formula & symmetry & case & method & remark & result \\
\hline
intermetallic Ca$_2$CoPt$_3$ & C2/m, No. 12 & - & optB88-vdW & - & density of states within about 0.4 eV of the Fermi level 0.783 states/eV per atom; largest spin moment on one atom 1.202 μB \\
intermetallic CoAl & P2$_1$3, No. 198 & - & rVV10 & - & density of states within about 0.4 eV of the Fermi level 0.914 states/eV per atom \\
Y$_3$SnSb$_4$ (yttrium tin antimonide) & Pm$\bar{3}$m, No. 221 & - & DFT (LDA) & - & density of states within about 0.4 eV of the Fermi level 0.344 states/eV per atom \\
intermetallic IrCo & Fddd, No. 70 & - & DFT-PBEsol & doubtful: it relaxed to a cell whose proportions differ from the given one's by over 8% & density of states within about 0.4 eV of the Fermi level 1.276 states/eV per atom; spin polarisation near the Fermi level -14.83 %; largest spin moment on one atom 0.860 μB \\
TiSnS$_2$Se$_2$ & P1, No. 1 & - & DFT-r2SCAN & - & density of states within about 0.4 eV of the Fermi level 0.215 states/eV per atom \\
intermetallic Nb$_3$Mo & P4/mmm, No. 123 & - & vdW-DF3-opt1 & - & density of states within about 0.4 eV of the Fermi level 1.137 states/eV per atom \\
GaAl$_5$N$_3$As$_3$ & P3m1, No. 156 & same cell size and shape as GaAl$_5$N$_3$P$_3$ & rMGGAC & - & density of states within about 0.4 eV of the Fermi level 0.051 states/eV per atom \\
intermetallic FePb$_2$ & Fmmm, No. 69 & - & DFT (LDA) & - & density of states within about 0.4 eV of the Fermi level 0.716 states/eV per atom; largest spin moment on one atom 2.475 μB \\
HfSc$_3$Ga$_4$Sb$_4$ (hafnium scandium gallium antimonide) & I4mm, No. 107 & same cell size and shape as HfTi$_3$Ga$_4$Sb$_4$ & HISS & - & density of states within about 0.4 eV of the Fermi level 0.380 states/eV per atom \\
LaY$_2$InN (lanthanum yttrium indium nitride) & P4/mmm, No. 123 & - & DFT-HSE06 & - & density of states within about 0.4 eV of the Fermi level 0.330 states/eV per atom \\
ScV$_3$B$_8$ (scandium vanadium boride) & P6/mmm, No. 191 & - & r2SCAN+D3(BJ) & - & density of states within about 0.4 eV of the Fermi level 0.287 states/eV per atom \\
intermetallic V$_3$Zn$_6$Al$_2$Ga & C2/m, No. 12 & -2.25% biaxial strain in (001), no Poisson relaxation & DFT-r2SCAN & - & density of states within about 0.4 eV of the Fermi level 0.312 states/eV per atom; energy relative to the unstrained cell 15.34 meV/atom; mean in-plane stress, positive in tension -8.506 GPa \\
Ca$_4$Ir$_2$Pt$_2$C$_3$N & Fmmm, No. 69 & - & DFT-r2SCAN & - & density of states within about 0.4 eV of the Fermi level 0.362 states/eV per atom \\
SrMg2Ag3 & P6/mmm & - & DFT-PBEsol & - & density of states within about 0.4 eV of the Fermi level 0.463 states/eV per atom \\
WSn$_3$S$_6$Te$_2$ & P3m1, No. 156 & same cell size and shape as WMo$_3$S$_6$Te$_2$ & r2SCAN+rVV10 & doubtful & density of states within about 0.4 eV of the Fermi level 0.271 states/eV per atom \\
ScCu2Au2Sn & Imm2 & - & r2SCAN+SOC & - & density of states within about 0.4 eV of the Fermi level 0.496 states/eV per atom \\